First-principles data

LAK on r2SCAN geometries gives an O atom (bonded to 2 In and 1 Zn; 3.49 Å from the defect) at an O vacancy holding two H (charge +2; as one H on metal and a hydroxyl; the missing O was bonded to 2 In and 1 Ga; nearest metals Ga at 1.7 Å, In at 2.0 Å, In at 2.3 Å, In at 3.6 Å and Zn at 4.6 Å) in a-InGaZnO₄ (low density, 4.75 g/cc) (remark: such values missed their lab check; a learned potential made the glass) a quadrupole coupling C_Q of ¹⁷O of 4.26 MHz.